HSE06 gives Si-site B in ZrSiO$_{4}$ (zirconium silicate) (space group I4$_{1}$/amd) (remark: a further charge may be stable; not checked against measurements) a lowest value of q among the stable charge states of -1 e.

r2SCAN with HSE06 band edges predicts that interstitial As in zinc-blende ZnS (space group F-43m) (remark: a lower state may be missing; a further charge may be stable) has a lowest value of q among the stable charge states of -1 e.

r2SCAN with HSE06 band edges predicts that Ir on Ta's site in Aurivillius-phase SrBi2Ta2O9 (space group Cmc21) has a lowest value of q among the stable charge states of -2 e.

DD-RSH-CAM gives Mg-site vanadium in rutile magnesium fluoride (space group P4$_{2}$/mnm) (remark: this method missed its lab check) a lowest value of q among the stable charge states of 0.00 e.

r2SCAN with HSE06 band edges predicts that interstitial Co in normal spinel magnesium aluminate (remark: a lower state may be missing) has a lowest value of q among the stable charge states of -1 e.

HSE06 predicts that Al-site Sr in InAl$_{3}$P$_{4}$ (space group P-43m) (ordered alloy) (remark: not checked against measurements) has a lowest value of q among the stable charge states of -1 e.

DD-RSH-CAM predicts that interstitial Ar in alpha-gallium oxide (space group R-3c) (remark: the carriers may be the host's own; a lower state may be missing; a further charge may be stable; this method missed its lab check) has a lowest value of q among the stable charge states of 0.00 e.

DD-RSH-CAM gives Ge-site Cu in cristobalite-like germanium diselenide (space group I-42d) (remark: this method missed its lab check) a lowest value of q among the stable charge states of -2 e.

DD-RSH-CAM predicts that interstitial Au in cubic Sc2O3 (space group Ia-3) (remark: a lower state may be missing; a further charge may be stable; this method missed its lab check) has a lowest value of q among the stable charge states of -1 e.

r2SCAN with HSE06 band edges predicts that Cd on Y's site in YAG (Y3Al5O12) (space group Ia-3d) (remark: a further charge may be stable; this method missed its lab check) has a lowest value of q among the stable charge states of -1 e.

DD-RSH-CAM predicts that Sr-site Co in cubic strontium titanate (remark: this method missed its lab check) has a lowest value of q among the stable charge states of -1 e.

HSE06 gives In-site Au in In$_{3}$AlAs$_{4}$ (space group P-43m) (ordered alloy) (remark: a charge may not be stable) a lowest value of q among the stable charge states of -2 e.

HSE06 predicts that Mo-site Ir in 3R-molybdenum disulfide (remark: a charge may not be stable) has a lowest value of q among the stable charge states of -2 e.

HSE06 predicts that Ge-site Au in orthorhombic germanium selenide (remark: a charge may not be stable; a further charge may be stable) has a lowest value of q among the stable charge states of -3 e.

r2SCAN with HSE06 band edges gives interstitial Pt in B-Nb2O5 (space group C2/c) (remark: a lower state may be missing; a further charge may be stable) a lowest value of q among the stable charge states of 2 e.

HSE06 predicts that interstitial B in GaAlSb2 (space group P-4m2) (an ordered alloy) (remark: a lower state may be missing; a further charge may be stable; this method missed its lab check) has a lowest value of q among the stable charge states of -1 e.

HSE06 predicts that interstitial Pt in GaAl$_{3}$P$_{4}$ (space group P-43m) (ordered alloy) (remark: a lower state may be missing; this method missed its lab check) has a lowest value of q among the stable charge states of 0.00 e.

r2SCAN with HSE06 band edges gives Mg-site Cr in MgZn$_{7}$Se$_{8}$ (space group F-43m) (ordered alloy) (remark: this method missed its lab check) a lowest value of q among the stable charge states of -1 e.

HSE06 gives interstitial Ag in Ta$_{3}$N$_{5}$ (tantalum(V) nitride) (space group Cmcm) (remark: a lower state may be missing; a further charge may be stable; this method missed its lab check) a lowest value of q among the stable charge states of 0.00 e.

r2SCAN+rVV10 with HSE06 band edges predicts that Ag on Al's site in Al2SbAs (space group P-4m2) (an ordered alloy) (remark: a charge may not be stable; a further charge may be stable) has a lowest value of q among the stable charge states of -2 e.

DD-RSH-CAM gives W-site C in 2H-tungsten disulfide (space group P6$_{3}$/mmc) (remark: a charge may not be stable; a further charge may be stable) a lowest value of q among the stable charge states of -2 e.

HSE06 gives Mn on Ti's site in tetragonal BaTiO3 (space group P4mm) (remark: the perfect host is probably unstable at 0 K; a charge may not be stable; a further charge may be stable; this method missed its lab check) a lowest value of q among the stable charge states of -3 e.